| compound | case | method | remark | result |
|---|---|---|---|---|
| bare, unpassivated NiSi(010) (space group No. 62, Pnma setting, b shortest) | C atom (bonded to O and Ni, and to Si of the surface) of intact adsorbed Ni(CO)4, adsorption density 0.89 nm⁻² | PBEsol ΔSCF on r2SCAN+rVV10 geometries | its lab check passed, but had no case like this; the thin slab distorts; the surface is metastable, as it has a lower form; partly dissociated, with a bond stretched by over 18%; at best metastable, as a reacted form is lower | C 1s binding energy (referenced to the Fermi level, calibrated to one measured line) 285.69 eV |
| bare zinc-blende ZnS(110) | C atom (bonded to 2 H, C and S) of intact adsorbed EtSH, adsorption density 0.82 nm⁻² | PBEsol ΔSCF on r2SCAN+rVV10 geometries | its lab check passed, but had no case like this | C 1s binding energy (referenced to the vacuum level of the adsorbate-free surface, calibrated to one measured line) 291.07 eV |
| β-Si3N4(0001) with 6.0 NH2 and 6.0 NH per nm² | C atom (in a molecule with no bond to the surface; bonded to 2 H and 2 C; one of 2 alike) of intact adsorbed Ru(EtCp)2, coverage 0.67 per nm² | HSE06 ΔSCF on r2SCAN+rVV10 geometries | its lab check passed, but had no case like this | C 1s binding energy (referenced to the vacuum level of the adsorbate-free surface, calibrated to one measured line) 289.44 eV |
| dimerized Si(100) (2×1) fully covered by OH/H pairs, one per dimer, with the OH groups in line along one side of the row | C atom (bonded to 3 H and N; one of 6 alike) of intact adsorbed Al(NMe2)3, adsorption density 0.85 nm⁻² | HSE06 ΔSCF on r2SCAN+rVV10 geometries | its lab check passed, but had no case like this; the surface is metastable, as it has a lower form; at best metastable, as a reacted form is lower | C 1s binding energy (referenced to the vacuum level of the adsorbate-free surface, calibrated to one measured line) 289.75 eV |